When the (100) surface of VPt7 [I4/mmm] (3.9 Å film) is calculated with PBEsol, the magnetic moment is 0.0 μB per atom.
We ran HSE06 on tetragonal CrPd4 [I4/m, no. 87] (remark: not the ground state) and found that its magnetic moment is 0.7 μB per atom.
When monoclinic Co2Se3Ti [P2_1/m, no. 11] is calculated with LDA, the magnetic moment is 0.6 μB per atom.
We ran r2SCAN on monoclinic Bi2NaO6Ru [P2_1/c, no. 14] (remark: not the ground state) and found that its magnetic moment is 0.3 μB per atom.
When the (100) surface of NaFe2Sb2 [I4/mmm] (6.9 Å film) is calculated with PBEsol, the magnetic moment is 0.9 μB per atom.
We ran HSEsol on tetragonal Au4CrPd4 [I4/mmm, no. 139] (remark: not the ground state) and found that its magnetic moment is 0.5 μB per atom.
We ran HISS on the (100) surface of tetragonal Fe2La3N3P2 [I4/mmm, no. 139] (3.8-Å-thick slab) and found that its magnetic moment is 0.6 μB per atom.
We ran PBEsol on Na4NpO5 [I4/m] and found that its magnetic moment is 0.1 μB per atom.
We ran PBEsol on the (001) surface of monoclinic Mn2Ni4Zn3 [C2/m, no. 12] (14.7-Å-thick slab) and found that its magnetic moment is 0.8 μB per atom.
When orthorhombic Fe2HfNi3 [Imm2, no. 44] is calculated with LDA, the magnetic moment is 0.9 μB per atom.
When rhombohedral F6MoZn [R-3, no. 148] is calculated with PBEsol, the magnetic moment is 0.2 μB per atom.
When the (100) surface of tetragonal Ir2SnU2 [P4/mbm, no. 127] (7.6-Å-thick slab) is calculated with r2SCAN, the magnetic moment is 0.8 μB per atom.
When the (110) surface of cubic CoHfIrSc [F-43m, no. 216] (4.5-Å-thick slab) is calculated with r2SCAN+SOC, the magnetic moment is 0.1 μB per atom.
We ran HSE06 on the (11-20) surface of ScRu2CoGa4 [R-3m] (4.2 Å film) and found that its magnetic moment is 0.2 μB per atom.
When orthorhombic Au10MoRe [Imm2, no. 44] is calculated with PBEsol, the magnetic moment is 0.1 μB per atom.
We ran MS-B86bl on monoclinic AgNi3Pt2Rh3 [Cm, no. 8] and found that its magnetic moment is 0.5 μB per atom.
When Y2Co2Ga [Cmmm] is calculated with PBEsol, the magnetic moment is 0.1 μB per atom.
We ran r2SCAN on the (110) surface of monoclinic Cu2Ge3O8 [C2/m, no. 12] (9.7-Å-thick slab) (remark: not the ground state; doubtful: two programs disagree under PBEsol) and found that its magnetic moment is 0.2 μB per atom.
We ran HSE12s on an ultrathin sheet of monoclinic MnS4Ti [P2/m, no. 10] (thickness 1 layer) and found that its magnetic moment is 0.5 μB per atom.
When the (100) surface of tetragonal Fe2Si2U [I4/mmm, no. 139] (3.9-Å-thick slab) is calculated with PBEsol+SOC, the magnetic moment is 0.0 μB per atom.
When a film, in (100) orientation, of CoIr2Ni (~7 Å thick, outermost Co replaced by Ru) is calculated with HSE06, the magnetic moment is 1.0 μB per atom.
When the (100) surface of Mn2AlSi [I4/mmm] (3.7 Å film) is calculated with AM05, the magnetic moment is 1.5 μB per atom.
We ran LDA on Cu2Ni3Pd2 [Cm] and found that its magnetic moment is 0.3 μB per atom.
We ran HSE06 on the (110) surface of tetragonal CoPdTi4 [P4/mmm, no. 123] (8.5-Å-thick slab) and found that its magnetic moment is 0.4 μB per atom.